We ran PBEsol on ordered TiGe0.5Si1.5 (P2) and found that its density of states within about 0.4 eV of the Fermi level is 0.352 states/eV per atom.

When Bi2O2Se(101) (I4/mmm) (11.2 Å film) is calculated with HSE06@PBE, the theoretical band gap is 2.06 eV.

When Ti3NbN4 (I4/mmm) is calculated with PET-OMat-S (machine-learned potential) (remark: without LO-TO splitting), the highest zone-center phonon is 573 cm-1.

We ran MACE-MPA-0 (machine-learned potential) on a neutral S interstitial in CuCrS2 (R3m) (28-atom cell, from the pure elements) and found that its formation energy is 1.84 eV.

When a neutral native W interstitial in ordered W0.5Mo0.5Te2 (P-6m2) (24-atom cell) is calculated with revTPSS, the theoretical gap between filled and empty levels is 0.000 eV.

We ran PBEsol on MnSb(11-20) (P63/mmc) (6.0 Å film) and found that its work function is 4.38 eV.

We ran PBEsol on CdPbSSe(11-20) (R3m) (6.0 Å film) and found that its ionization potential is 5.01 eV.

We ran PBE+D3(BJ) on Pt2SnSe6 (P-3m1) (remark: doubtful: it relaxed to a cell whose proportions differ from the given one's by over 8%) and found that its density of states within about 0.4 eV of the Fermi level is 0.214 states/eV per atom.

When NbTa2N3(10-10) (P-62m) (9.0 Å film) is calculated with PBEsol, the surface energy is 3.56 J/m2.

When Bi incorporated on the Ge sublattice (7-fold site) in Pt3Ge2 (Cmcm) (25% Bi) is calculated with PBE, the density of states within about 0.4 eV of the Fermi level is 0.406 states/eV per atom.

We ran PBEsol on the (11-20) surface of MnFe3 (R-3m) (4.8 Å film) (remark: doubtful) and found that its density of states within about 0.2 eV of the Fermi level is 1.788 states/eV per atom.

We ran r2SCAN on TiO2 (Pnma) and found that its formation energy is -3.26 eV/atom. Experimentally, TiO2 (phase not stated) has a formation enthalpy of -944.7 kJ/mol, or -3.264 eV/atom (298 K).

We ran PBEsol on a neutral vacant Te site (next to 1 Bi and 2 Sc) in a sheet of ScBiSeTe2 (20-atom cell) and found that its height between the outermost atoms is 6.943 Å, its mean outward shift of the defect site's first shell of neighbours is -0.050 Å and its largest shift of a host atom is 0.450 Å.

We ran MACE-MPA-0 (machine-learned potential) on Mo2Ta3(010) (Fmmm) (6.9 Å film) and found that its surface energy is 2.54 J/m2.

When C incorporated on the P sublattice (site 5 of 6) in Ga3In4P6As (Cm) (1 in 12) is calculated with PBEsol, the theoretical widest gap near the Fermi level is 0.614 eV and the theoretical gap between filled and empty levels is 0.000 eV.

We ran PBEsol on orthorhombic PtSi(010) (Pnma) (7.2 Å film) and found that its surface energy is 1.71 J/m2.